Calculated properties

## rearranged form of amorphous HfO2 with F, then modified (added HF: 5.0 per nm²), recoil ejection of H from the surface, 6.498 eV H recoil perpendicular to and away from the surface, site 2.36 Å below the outermost atom, 1 H–F surface bond, cell area 1.19 nm², 0 K, one run
r2SCAN molecular dynamics results
remark: a learned potential made the glass
rise of the H (at 1.56 fs): 0.54 Å
rise of the H (at 3.36 fs): 1.07 Å
rise of the H (at 5.95 fs): 1.58 Å
rise of the H (at 10.57 fs): 2.07 Å
rise of the H (at 17.32 fs): 2.55 Å
rise of the H (at 26.3 fs): 3.07 Å

## amorphous SiO2 carrying 2.1 Me3SiO and 2.1 OH per square nanometre, recoil ejection of H from the surface, 8.55 eV H recoil perpendicular to and away from the surface, site 3.80 Å below the outermost atom, 1 H–O surface bond, cell area 1.45 nm², 0 K, one run
r2SCAN molecular dynamics results
remark: a learned potential made the glass
rise of the H (at 15.12 fs): 3.55 Å
rise of the H (at 18.27 fs): 4.04 Å
rise of the H (at 21.54 fs): 4.54 Å
rise of the H (at 24.84 fs): 5.04 Å
rise of the H (at 28.13 fs): 5.54 Å
rise of the H (at 31.43 fs): 6.04 Å